First-principles data

| crystal | space group | system | theory | DOS near E_F (about ±0.2 eV) [states/eV per atom] | strain energy [meV/atom] | ⟨σ_∥⟩ (tension positive) [GPa] |
|---|---|---|---|---|---|---|
| Ta3NbN4 | Imm2 | +1% biaxial strain in the (010) plane, other dimensions held | r2SCAN | 0.034 | 5.688 | 8.327 |